DFT results

## wurtzite-phase ZnO in which selenium occupies 2.08% of the anion positions, stress-free, Zn48O47Se cell, single domain
r²SCAN+rVV10 results
remark: not checked against measurements
elastic constant C11: 207 GPa
elastic constant C12: 130 GPa
elastic constant C13: 115 GPa
elastic constant C33: 219 GPa
elastic constant C44: 36 GPa

## aqueous InF2(H2O)-OIn(OH)2(H2O) + OH⁻ reaction (In–O cleavage, In2O3 cluster model), 3 further explicit waters, etchant at 1 mol/L, hydrolysis
ωB97M-V/SMD//B3LYP-D4 results
remark: this method missed its lab check; the change with temperature is unreliable; the metal has fewer neighbors than in many solids, so may react far more easily than its film; the metal may hold too few waters; ωB97M-V's barriers on metals are below measured ones; forms with a further bridge, which can be much lower, were left out
largest free energy barrier at 80 °C measured from the reactants or any preceding minimum: 44.9 kJ/mol
log10 of the Eyring rate constant per bond (s⁻¹) at 80 °C and 1 M etchant: 6.2

## MeCp adsorbed on Ir(211)
optB88-vdW//rev-vdW-DF2 results
remark: the same calculation in rev-vdW-DF2 missed its lab check
reaction energy of formation from gaseous CH4 and gaseous H2: 3.64 eV

## titanium (P6_3/mmc, No. 194), Cu substituting for Ti at the I2 intrinsic stacking fault on (0001)
r²SCAN results
remark: this method probably overstates the magnetism
local magnetic moment on Cu in the site adjacent to the fault plane: 0.00 Bohr magnetons